First-principles data

Compound, Symmetry, Theory, Remark, Effective mass of electrons [m_e]
AlAu₂BSe₄, I4̄, r²SCAN+D4, -, 0.10
CsRbSeF6, P3m1, GGA-PBEsol, doubtful, 1.73
Zr₂Sc₂O₇, Fd3̄m, GGA-PBEsol, -, 0.65
Cd2Mg2SeTe3, R3m, r²SCAN, -, 0.15
barium fluorotitanate, Fm3̄m, r²SCAN, doubtful, 5.57
CaGeAs₂O₈, C2/m, mTASK, -, 0.55
CaCsAs, P4/nmm, WC, -, 0.21
NbTl₂FrSe₂S₂, Fmm2, r²SCAN+D3(BJ)-ATM, -, 0.65
HgZn7S4Se4, P3m1, r²SCAN, -, 0.15
ScYLa₂O₈, Cm, r²SCAN, doubtful, 2.38
MgLi₂Sr₂O₂Se₂, I4/mmm, GGA-PBEsol, -, 0.39
As2S2Se, R3m, v2-sregTM, -, 0.21
Hf₂Na₂O₅, C2/m, r²SCAN+D3(BJ)-ATM, -, 0.53
Cd6TeSe5, P31m, TM, -, 0.08
GaAlSrPo₄, I222, HISS, -, 0.22
NbTaCa₄N₆, C2, r²SCAN+rVV10, -, 0.52
GaBP₂, P3m1, r²SCAN+D3(BJ), -, 0.31
CdHgZn6Te8, P3m1, AK13, -, 0.18
MgHg2Te3, Cmc21, DFT-LDA, -, 0.03
ZnMgNaBO₃Br₂, R3, LDA+U, -, 0.40
Al₆TeO₁₂, R3̄, GGA-PBEsol, doubtful, 0.53
VMgI₄, R3̄m, rVV10, doubtful, 1.62
MgGaInO₄, Imma, HSE, -, 0.29
HgMg₂N₂, C2/m, HSE, -, 0.30
BaWS4, I41/amd, GGA-PBEsol, -, 0.59
HgP₂, Pna2₁, r²SCAN+D4+SOC, -, 0.59
LuMgNS, P4/mmm, r²SCAN, -, 0.31
CsIF, I4/mmm, GGA-PBEsol, -, 0.86
Se₄O₉, R3̄, DFT-LDA, -, 1.71
Cd₂MgSbClI₂, Pm, r²SCAN, -, 0.24
Au₂Ca₂SeTeF₂, P4mm, HISS, -, 0.28
CdMgSi₂Sb₄, I4̄, GGA-PBEsol, -, 0.06